Computed values

1. Bi$_{3}$SbSeTe$_{5}$ (space group No. 160), pressurized to 2 GPa: HSE06+D3 volume per atom 31.1 Å³ per atom
2. CuZr (space group No. 221), uniaxial [111] strain of +3%: PBEsol volume per atom 17.0 Å³ per atom
3. MgHg$_{5}$S$_{6}$ (space group No. 155): SevenNet-l3i5 (machine-learned potential) volume per atom 26.2 Å³ per atom
4. NaAuTe$_{2}$ (space group No. 12), under biaxial strain of +1% in the (001) plane: PBEsol volume per atom 31.5 Å³ per atom
5. W$_{5}$TaNi$_{2}$ (space group No. 115): PBEsol volume per atom 14.7 Å³ per atom
6. CaIn$_{3}$ (space group No. 221): LDA volume per atom 23.6 Å³ per atom
7. NiVO$_{4}$ (space group No. 74), under biaxial strain of +1.2% in the (001) plane: CHGNet 0.3.0 (machine-learned potential) volume per atom 10.5 Å³ per atom
8. BaBe2ZnB2O6F2 (space group P-3, No. 147): HSE06 volume per atom 10.2 Å³ per atom
9. Cs2ScI5 (space group P4/mmm), +0.75% uniaxial strain along [001]: PET-OMat-S (machine-learned potential) volume per atom 52.9 Å³ per atom
10. ordered InSb$_{0.2}$As$_{0.8}$ (space group No. 139): r2SCAN-L volume per atom 24.3 Å³ per atom
11. Gd$_{2}$CN$_{2}$O$_{2}$ (space group No. 164), under biaxial strain of +0.8% in the (0001) plane: SevenNet-l3i5 (machine-learned potential) volume per atom 15.0 Å³ per atom
12. C12H16CdN2Te8 (space group C2/m): r2SCAN+D3(BJ)-ATM volume per atom 16.7 Å³ per atom
13. Ta7Cr (space group R-3m): r2SCAN volume per atom 17.3 Å³ per atom
14. Ag$_{2}$HgSiS$_{4}$ (space group No. 31), under biaxial strain of -3% in the (001) plane: MACE-MPA-0 (machine-learned potential) volume per atom 22.4 Å³ per atom
15. Pb$_{4}$Mg$_{2}$Se$_{5}$Te (space group No. 164): PET-OMAD-S (machine-learned potential) volume per atom 26.6 Å³ per atom
16. GaBN$_{2}$ (space group No. 187): r2SCAN+D3(BJ) volume per atom 12.6 Å³ per atom